tetragonal Al2SnSe in I-42d, +1% biaxial strain in the (110) plane
functional: PBEsol
computed smallest direct gap: 0.844 eV

tetragonal Ir2Al3 in I4/mmm
functional: PBEsol
resistivity times mean free path, ρλ (along c): 47.03 10⁻¹⁶ Ω m²

tetragonal Al3NAs2 in I-4m2, +1.5% uniaxial strain along [110], other dimensions held
functional: HSE06
computed band gap: 1.00 eV

monoclinic aluminum monoselenide (AlSe) in C2/m
functional: r2SCAN+D3(BJ)
remark: doubtful
lattice constant c: 5.729 Å

rhombohedral Ag2SrGeCl6 in R3
functional: r2SCAN
density: 3.681 g/cm³
mean distance to the nearest neighbour: 2.644 Å
lattice constant a: 7.014 Å
lattice constant c: 18.70 Å
mean distance from the Sr site to its 6 nearest neighbours: 2.907 Å

tetragonal AuB in P4/nmm, on the lattice of IrB
functional: PBEsol
resistivity times mean free path, ρλ (along c): 5.778 10⁻¹⁶ Ω m²

trigonal TiZr3SSe7 in P3m1, +1% biaxial strain in the (0001) plane, other dimensions held
functional: HSE06+D3
computed smallest direct gap: 0.956 eV
energy relative to the unstrained cell: 2.187 meV/atom
mean in-plane stress, positive in tension: 1.384 GPa

Ba2Au3Si in Pmm2
functional: PBEsol
remark: without LO-TO splitting
highest zone-center phonon: 318 cm-1

tetragonal BaZnAlSi2 in I-4m2
functional: PBEsol
lowest optical phonon at the zone centre (negative if imaginary): 102.2 cm⁻¹
resistivity from phonons at 300 K (in the basal plane): 40.08 μΩ cm
resistivity from phonons at 300 K (along c): 37.83 μΩ cm
electron-phonon coupling constant λ: 0.830
electrons' mean free path at 300 K: 5.144 nm

monoclinic Sr2HfZrP4 in P2/m
functional: PBEsol
lowest optical phonon at the zone centre (negative if imaginary): 88.89 cm⁻¹

NbRuPdCu in Pmmm
functional: vdW-DF2
density of states within about 0.2 eV of the Fermi level: 0.376 states/eV per atom
mean Fermi velocity: 3.853 10⁵ m/s

orthorhombic SiGe2 in Pnnm
functional: PET-OMat-S (machine-learned potential)
volume: 18.7 Å³/atom

monoclinic TlNaCdO2 in C2/m
functional: r2SCAN
volume: 18.0 Å³/atom

rhombohedral Cd2Zn5S5Te2 in R3m
functional: PBEsol
lowest optical phonon at the zone centre (negative if imaginary): 25.58 cm⁻¹

tetragonal NaLiSeO4 in I-4
functional: PBEsol+D3
volume: 14.8 Å³/atom

MgGeTeO6 in P312
functional: HSE06
computed band gap: 4.70 eV